formula & theory & energy from the start [eV] \\
\hline
Si: the Si(001) surface with 1 B, 2 P and 1 H added, structure db03c8 & r2SCAN & -1.88 \\